Computed values

Ba2In2Ta2O9 (space group P-3m1, trigonal); r²SCAN; computed E_gap: 2.0 eV
NiAl5O9 (space group Cc, monoclinic); r²SCAN+U (remark: the magnetic order is undecided); net magnetic moment μ: 0.1 μ_B/atom
CaPbI4 (space group C2/m); r²SCAN+rVV10; mean atomic volume: 41 A^3/atom
Ca2ScGaO5 (space group Pnma), (001) surface; r²SCAN; ionisation energy: 6.1 eV
Mn4N3 (space group I4/mmm, tetragonal); r²SCAN; modulus of rigidity: 101 GPa; Young's modulus of elasticity: 245 GPa
BaYAgSe3 (space group Cmcm, orthorhombic), H_i; r²SCAN, against HSE06's band edges; donor transition level below the conduction band minimum: 0.86 eV; acceptor charge transition level referenced to the VBM: 1.25 eV; distance of the deepest charge transition level from the closer band edge: 0.86 eV
magnesium bismuthate (space group Pbcn, orthorhombic); HSE; computed minimum direct band gap: 1.21 eV; vs expt.: Bi2MgO6 (P42/mnm): band gap 1.8 eV (approximate, n-type conducting)
Cu2Ni4(TeO6)(TeO3)2 (space group P-1, triclinic), (001) face; r²SCAN+U; adsorption energy of H2O at a cation site: -0.93 eV; adsorption energy of NH3 at a cation site: -1.35 eV; E_ads(H2O) − E_ads(NH3) on a metal or metalloid ion: 0.42 eV
ThMn2B2C (space group I4/mmm), (001) surface; r²SCAN; γ_surf: 2.3 J/m²
BaEr3Co7Si7 (space group P4/nmm); r²SCAN (remark: 4f moments left out); net magnetic moment μ: 0.0 μ_B/atom
CaMgCl4 (space group I41/a, tetragonal), (001) face; r²SCAN+rVV10; γ_surf: 0.3 J/m²
Ba7Ti8O24 (space group Pm-3m), (211) surface; r²SCAN+rVV10; γ_surf: 1.2 J/m²